First-principles data

DFT-LDA run on In3GaTe4, sheet, +0.75% uniaxial strain along a shortest lattice vector finished: electron effective mass = 0.15 mₑ
HSE06+D3 run on C₆H₁₄Se₅ (space group C2), at 3 GPa finished: electron effective mass = 0.84 mₑ